We ran r²SCAN+rVV10 with independent particles and HSE06's gap, where absorption reaches 1 per μm on NaBeSb in P6_3/mmc, no. 194 (remark: by direct transitions alone, 0.64 eV above the indirect gap) and found that its photon energy at α = 1 × 10⁴ cm⁻¹ is 2.13 eV. We ran r²SCAN+rVV10 on Na2AgSb in R3m, no. 160 and found that its calculated density is 4.76 g/cm³, its signed distance to the hull of all other phases (positive above) is 49 meV per atom and its cohesion energy is 2.43 eV atom⁻¹. We ran r²SCAN+rVV10 on NaTlO in R3m, no. 160 and found that its mean atomic volume is 18.4 Å³ per atom. When bismuthyl fluoride in Pnma, no. 62 is calculated with G0W0 from r²SCAN (with r²SCAN's spin-orbit coupling added), the theoretical E_g^dir (G0W0+SOC) is 4.54 eV and the smallest vertical gap minus band gap by single-shot GW including spin-orbit effects is 0.05 eV. We ran DFT-PBEsol on AlB2-type titanium diboride in P6/mmm, no. 191 and found that its bulk resistivity at room temperature is 6.4 uOhm cm. In experiments on it, the resistivity is 6.7 μΩ cm (single crystal, 298 K, 16.5 and 90 deg orientation to growth axis). When Ru2B3 in R-3m, no. 166 is calculated with DFT (r2SCAN), the ΔH_f is -0.27 eV atom⁻¹. When LiTlI2 in I4/mcm, no. 140 is calculated with hybrid DFT (HSE06), the theoretical direct band gap is 2.05 eV. When BaSiN2 in Cccm is calculated with r²SCAN, of the electrons alone, at long wavelengths, the RI is 2.191 and the birefringence is 0.078. When Os2O5Cl2 in I4/mmm, no. 139 is calculated with DFT (r2SCAN), the mean atomic volume is 16.9 Å³ per atom. We ran hybrid DFT (HSE06) on Cd7Se6Cl2 in Pm, no. 6 and found that its theoretical direct band gap is 1.72 eV. We ran hybrid DFT (HSE06) on Be2(BO3)(OH)·H2O in P1, no. 1 and found that its theoretical direct band gap is 7.71 eV. We ran hybrid DFT (HSE06) on Pb2HgBr6 in P-1 and found that its theoretical direct band gap is 3.38 eV.